AgCuBi2S2Te2 (C2); r2SCAN meta-GGA; density: 6.309 g/cm³; mean distance to the nearest neighbour: 2.519 Å; lattice constant a: 8.418 Å; lattice constant b: 11.83 Å; lattice constant c: 6.242 Å; β of the conventional cell: 129.7 °
Cu2SrO2 (I41/amd); mBJ; calculated band gap: 2.2 eV; vs measured: band gap 3.3 eV (tetragonal, direct)
CdBaLi2Sb2 (C2/m); AM05 (remark: doubtful: this method may have relaxed the cell to another structure than the given one); calculated band gap: 0.0 eV
Mg2SnTl2Te4 (C2/m); HSE06 hybrid DFT; lowest optical phonon at the zone centre (negative if imaginary): 21.00 cm⁻¹
Co3Pt2 (R-3m); EAM (force field); lowest optical phonon at the zone centre (negative if imaginary): 48.17 cm⁻¹
CdHg2S3 (Cc); PBE0; calculated smallest direct gap: 1.546 eV
PbScIO6 (P312); DFT (PBEsol); formation energy: -1.5 eV per atom
W3Ti2CN4 (P3m1); r2SCAN+rVV10; volume: 10 Å³ per atom
Ga2InLuN4 (P3m1); PET-OMat-S (machine-learned potential); shear modulus (Hill average): 57.28 GPa; Young's modulus (Hill average): 149.9 GPa; elastic constant C11: 219.4 GPa; elastic constant C12: 83.89 GPa; elastic constant C13: 80.57 GPa; elastic constant C33: 247.8 GPa
HgNiF6 (R-3); DFT (PBEsol); volume: 13 Å³ per atom
In3S2 (R-3m), with the lattice vectors of Sc3S2; r2SCAN+SOC; calculated band gap: 0.0 eV
InK2CsCl4 (P2/m); PET-OMAD-S (machine-learned potential) (remark: without LO-TO splitting); highest zone-center phonon: 152 cm⁻¹
ZnSrBaGe (Amm2), with the lattice vectors of BaSrSnGe; r2SCAN meta-GGA (remark: doubtful); electron-phonon coupling constant λ: 1.181; electrons' mean free path at 300 K: 1.536 nm
In4PdNi3 (Im-3m); DFT (PBEsol) (remark: without LO-TO splitting); highest zone-center phonon: 210 cm⁻¹
CuWTi (I4mm); SevenNet-l3i5 (machine-learned potential) (remark: doubtful: it relaxed to a cell whose proportions differ from the given one's by over 8%); volume: 15 Å³ per atom
MgBa2Se2I2 (I4/mmm); HSE06 hybrid DFT; calculated band gap: 2.6 eV
SnAl2ZnP4 (I-42m); PET-OMAD-S (machine-learned potential); formation energy: -0.4 eV per atom
Cu2AgNi (I-4m2); r2SCAN meta-GGA; volume: 13 Å³ per atom
AlCsF4 (P4/mmm); DD-PBE0; calculated band gap: 12.7 eV
Pd2RbCs3Te4 (C2); r2SCAN meta-GGA (remark: doubtful); electron effective mass: 0.61 electron masses
Cs2H2S (I4/mmm); rSCAN; calculated band gap: 2.8 eV
TlMgLiF4 (I4mm); r2SCAN meta-GGA; electron effective mass: 0.59 electron masses
DyYTi4Co4 (Cmmm); r2SCAN meta-GGA (remark: doubtful); volume: 17 Å³ per atom
Ga2Te2Se (I41md); r2SCAN meta-GGA; volume: 35 Å³ per atom
orthorhombic InS; PET-OMAD-S (machine-learned potential); bulk modulus: 32 GPa
GaHg2AgSe3S (Cm); GW (G₀W₀@r2SCAN); calculated band gap: 0.5 eV
CrB-type YSi (Cmcm), -3% uniaxial strain along [010]; r2SCAN meta-GGA; density of states within about 0.2 eV of the Fermi level: 0.472 states/eV per atom; mean Fermi velocity: 4.782 10⁵ m/s; energy relative to the unstrained cell: 13.04 meV/atom; uniaxial stress, positive in tension: -6.555 GPa
CaTl2I4 (C2/m); DFT (PBEsol); static dielectric constant: 13
AgK2Cs3Sb2 (R-3m); r2SCAN meta-GGA; volume: 42 Å³ per atom
AuRbClF2 (C2/m); rev-vdW-DF2; formation energy: -1.6 eV per atom
Cd2HfSnO6 (R3), +1.5% biaxial strain in the (0001) plane; r2SCAN meta-GGA; lowest optical phonon at the zone centre (negative if imaginary): 77.39 cm⁻¹; mean electronic relative permittivity: 4.531; long-wavelength refractive index (mean over directions): 2.129; birefringence (extraordinary less ordinary index): -0.077
SnNi2In (P4/mmm); r2SCAN meta-GGA; resistivity times mean free path, ρλ (in the basal plane): 12.13 10⁻¹⁶ Ω m²; resistivity times mean free path, ρλ (along c): 10.74 10⁻¹⁶ Ω m²